| Formula | Symmetry | Method | Result |
|---|---|---|---|
| rhombohedral Fe2Co3 | R-3m, #166 | r2SCAN | absorptive part of the interband relative permittivity at 0.5 eV 26; absorptive part of the interband relative permittivity at 0.75 eV 26; absorptive part of the interband relative permittivity at 1 eV 20; absorptive part of the interband relative permittivity at 1.25 eV 14; absorptive part of the interband relative permittivity at 1.5 eV 13; absorptive part of the interband relative permittivity at 2 eV 14 |
| ErNi2Si2 | I4/mmm | r2SCAN | absorptive part of the interband relative permittivity at 0.5 eV 51; absorptive part of the interband relative permittivity at 0.75 eV 43; absorptive part of the interband relative permittivity at 1 eV 25; absorptive part of the interband relative permittivity at 1.25 eV 16; absorptive part of the interband relative permittivity at 1.5 eV 13; absorptive part of the interband relative permittivity at 2 eV 9.5 |
| orthorhombic MgNbB4 | Immm, #71 | r2SCAN | absorptive part of the interband relative permittivity at 3 eV 10; absorptive part of the interband relative permittivity at 5 eV 9.0 |
| hexagonal Hf6NiGa2 | P-62m, #189 | r2SCAN | absorptive part of the interband relative permittivity at 0.5 eV 47; absorptive part of the interband relative permittivity at 0.75 eV 35; absorptive part of the interband relative permittivity at 1 eV 24; absorptive part of the interband relative permittivity at 1.25 eV 18; absorptive part of the interband relative permittivity at 1.5 eV 18; absorptive part of the interband relative permittivity at 2 eV 21 |
| cubic Sr4CaB3N6 | Im-3m, #229 | r2SCAN | absorptive part of the interband relative permittivity at 0.5 eV 13; absorptive part of the interband relative permittivity at 0.75 eV 4.3; absorptive part of the interband relative permittivity at 1 eV 1.2; absorptive part of the interband relative permittivity at 1.25 eV 1.4; absorptive part of the interband relative permittivity at 1.5 eV 0.79; absorptive part of the interband relative permittivity at 2 eV 0.23 |
| Cs2Al2GeSi | P4mm | r2SCAN | absorptive part of the interband relative permittivity at 0.5 eV 0.35; absorptive part of the interband relative permittivity at 0.75 eV 1.8; absorptive part of the interband relative permittivity at 1 eV 5.8; absorptive part of the interband relative permittivity at 1.25 eV 5.3; absorptive part of the interband relative permittivity at 1.5 eV 3.0; absorptive part of the interband relative permittivity at 2 eV 6.7 |
| hexagonal BaNi3Au2 | P6/mmm, #191 | r2SCAN | absorptive part of the interband relative permittivity at 0.5 eV 40; absorptive part of the interband relative permittivity at 0.75 eV 35; absorptive part of the interband relative permittivity at 1 eV 29; absorptive part of the interband relative permittivity at 1.25 eV 27; absorptive part of the interband relative permittivity at 1.5 eV 23; absorptive part of the interband relative permittivity at 2 eV 18 |
| tetragonal La2Zn7Ge | P-4m2, #115 | r2SCAN | absorptive part of the interband relative permittivity at 0.5 eV 90; absorptive part of the interband relative permittivity at 0.75 eV 44; absorptive part of the interband relative permittivity at 1 eV 30; absorptive part of the interband relative permittivity at 1.25 eV 19; absorptive part of the interband relative permittivity at 1.5 eV 20; absorptive part of the interband relative permittivity at 2 eV 22 |
| CaMgBi2 | I4/mmm | r²SCAN+rVV10 | absorptive part of the interband relative permittivity at 3 eV 23; absorptive part of the interband relative permittivity at 5 eV 7.0 |
| tetragonal ordered ScMg0.5Zn0.5 | P4/mmm, #123 | r2SCAN | absorptive part of the interband relative permittivity at 3 eV 7.4; absorptive part of the interband relative permittivity at 5 eV 8.4 |
| rhombohedral Nd3Pt4 | R-3, #148 | r2SCAN | absorptive part of the interband relative permittivity at 3 eV 15; absorptive part of the interband relative permittivity at 5 eV 8.2 |
| tetragonal LaTiPO | P4/nmm, #129 | r2SCAN | absorptive part of the interband relative permittivity at 0.5 eV 4.6; absorptive part of the interband relative permittivity at 0.75 eV 13; absorptive part of the interband relative permittivity at 1 eV 4.8; absorptive part of the interband relative permittivity at 1.25 eV 3.7; absorptive part of the interband relative permittivity at 1.5 eV 4.2; absorptive part of the interband relative permittivity at 2 eV 2.4 |
| trigonal Y2Ga6Al | P-3m1, #164 | r2SCAN | absorptive part of the interband relative permittivity at 3 eV 22; absorptive part of the interband relative permittivity at 5 eV 6.3 |
| RhPd3Sb2 | C2/m | r2SCAN | absorptive part of the interband relative permittivity at 0.5 eV 50; absorptive part of the interband relative permittivity at 0.75 eV 36; absorptive part of the interband relative permittivity at 1 eV 33; absorptive part of the interband relative permittivity at 1.25 eV 34; absorptive part of the interband relative permittivity at 1.5 eV 34; absorptive part of the interband relative permittivity at 2 eV 29 |
| orthorhombic La2Ru3Si5 | Ibam, #72 | r2SCAN | absorptive part of the interband relative permittivity at 0.5 eV 42; absorptive part of the interband relative permittivity at 0.75 eV 33; absorptive part of the interband relative permittivity at 1 eV 27; absorptive part of the interband relative permittivity at 1.25 eV 23; absorptive part of the interband relative permittivity at 1.5 eV 22; absorptive part of the interband relative permittivity at 2 eV 17 |
| orthorhombic Sc3Mg2Rh | Cmmm, #65 | r2SCAN | absorptive part of the interband relative permittivity at 3 eV 9.3; absorptive part of the interband relative permittivity at 5 eV 7.8 |